Simulation summary

optB88-vdW run on B2 AgMg, under biaxial strain of +2.4% in the (110) plane finished: density of states within about 0.2 eV of the Fermi level = 0.285 states/eV per atom, mean Fermi velocity = 12.89 10⁵ m/s, Drude plasma energy (mean over directions) = 8.477 eV, resistivity times mean free path, ρλ (mean over directions) = 9.297 10⁻¹⁶ Ω m², mean in-plane stress, positive in tension = 3.006 GPa
PBEsol run on SrIr2 (Fd-3m) finished: density of states within about 0.2 eV of the Fermi level = 1.023 states/eV per atom, shear modulus (Hill average) = 58.38 GPa, Young's modulus (Hill average) = 156.8 GPa, elastic constant C11 = 232.1 GPa, elastic constant C12 = 134.2 GPa, elastic constant C44 = 65.66 GPa
PBE run on Ni2Pt3 (P-3m1, #164), fixed Al3Ni2 cell finished: density of states within about 0.2 eV of the Fermi level = 1.766 states/eV per atom
r2SCAN run on 3R-calcium disilicide (R-3m, #166), uniaxial strain ε = -2.4% along [11-20] finished: density of states within about 0.2 eV of the Fermi level = 0.186 states/eV per atom, mean Fermi velocity = 4.072 10⁵ m/s, Drude plasma energy (mean over directions) = 2.162 eV, resistivity times mean free path, ρλ (mean over directions) = 48.86 10⁻¹⁶ Ω m², energy relative to the unstrained cell = 5.302 meV/atom, uniaxial stress, positive in tension = -3.264 GPa
r2SCAN run on CPVW (R3m, #160) finished: density of states within about 0.2 eV of the Fermi level = 0.486 states/eV per atom, mean Fermi velocity = 3.664 10⁵ m/s, Drude plasma energy (mean over directions) = 4.051 eV, Drude plasma energy (in the basal plane) = 4.454 eV, Drude plasma energy (along c) = 3.092 eV, resistivity times mean free path, ρλ (mean over directions) = 12.73 10⁻¹⁶ Ω m²
PW91 run on NaCl-type scandium phosphide, at 4 gigapascals finished: density of states within about 0.2 eV of the Fermi level = 0.128 states/eV per atom
PBE run on Ga3Ta (I4/mmm, #139), +2.4% biaxial strain in (001), no Poisson relaxation finished: density of states within about 0.2 eV of the Fermi level = 0.267 states/eV per atom, energy relative to the unstrained cell = 18.14 meV/atom, mean in-plane stress, positive in tension = 6.630 GPa
PBEsol run on CV2 (P-3m1, #164) finished: density of states within about 0.2 eV of the Fermi level = 0.533 states/eV per atom, mean Fermi velocity = 2.229 10⁵ m/s, Drude plasma energy (mean over directions) = 2.476 eV, Drude plasma energy (in the basal plane) = 2.436 eV, Drude plasma energy (along c) = 2.554 eV, resistivity times mean free path, ρλ (mean over directions) = 23.57 10⁻¹⁶ Ω m²